First-principles data

According to PBEsol, a thin film exposing the (11-20) face of CoNiCu3 (thickness ~7 Å, Pt replacing the outermost Co atoms) has a mean distance to the nearest neighbour of 2.412 Å, a height between the outermost atoms of 6.235 Å and a distance from a replaced site to the nearest atom of the rest of the film of 2.507 Å. At the r2SCAN level, Hf2Ag7Au in Amm2 shows a density of 11.97 g/cm³, a mean distance to the nearest neighbour of 2.860 Å, a lattice constant a of 4.959 Å, a lattice constant b of 4.958 Å, a lattice constant c of 14.77 Å and a mean distance from Au to its 10 nearest neighbours of 2.879 Å. At the r2SCAN level, TiRu2NiSi2 in P4mm shows a density of states within about 0.4 eV of the Fermi level of 0.578 states/eV per atom. At the r2SCAN level, SrMgAg2In2 in P-3m1 shows a formation energy of -0.32 eV per atom. According to HISS, substitutional S on the O site (S(O)) (site 7 of 8) in AgNb3O8 in Cm (12.5% S-doped) has a computed widest gap near the Fermi level of 3.266 eV and a computed gap between filled and empty levels of 3.266 eV. At the HISS level, the (100) surface of Na5HCl4 in I4/mmm (3.9 Å film) shows a computed band gap of 5.02 eV. At the r2SCAN+SOC level, a neutral Pt vacancy in Ca2PtAl3 in P63/mmc (36-atom cell, from the pure elements) shows a formation energy of 4.38 eV. At the r2SCAN level, substitutional As on the Ge site (As(Ge)) (site 3 of 3) in ordered RhGe0.75Si0.25 in Pm (1 out of 12) shows a substitution energy of -0.17 eV. According to r2SCAN, Mg2Pt3Si in R-3m has a density of states within about 0.4 eV of the Fermi level of 0.249 states/eV per atom. At the r2SCAN level, Mg2HfO4(100) in C2/m (t_film = 15.8 Å) shows a surface energy of 0.82 J/m². According to r2SCAN+rVV10, a neutral Ag monovacancy (V(Ag)) (4-fold site) in BaAg2CuF8 in I-4 (periodic cell with 24 atoms) has a density of states within about 0.4 eV of the Fermi level of 0.144 states/eV per atom, a spin polarisation near the Fermi level of -86.69 %, a net spin moment of the cell of 1 μB and a largest spin moment on one atom of 0.427 μB. At the HSE06 level, SnTaNbO6(010) in Cm (t_film = 3.8 Å) shows a surface energy of 0.39 J/m². According to r2SCAN, V2RhC in P63/mmc has a density of states within about 0.2 eV of the Fermi level of 0.737 states/eV per atom. According to PBEsol, SrCa2PdAl3Ge2 in Amm2 has a density of states within about 0.4 eV of the Fermi level of 0.405 states/eV per atom, a shear modulus (Hill average) of 46.48 GPa, a Young's modulus (Hill average) of 113.2 GPa, a highest zone-centre vibration of the computed cell of 309.6 cm⁻¹, an energy of mixing from Ca3PdAl3Ge2 and Sr3PdAl3Ge2 in the P-62m structure of 5.373 meV/atom and a Poisson's ratio (Hill average) of 0.217. At the r2SCAN level, Ag4PdSn in C2 (remark: doubtful) shows an energy of mixing from Pd5Sn and Ag5Sn in the R32 structure of -25.26 meV/atom. According to r2SCAN, HfTi3C2N2(110) in P4mm (t_film = 4.4 Å) has a surface energy of 1.65 J/m².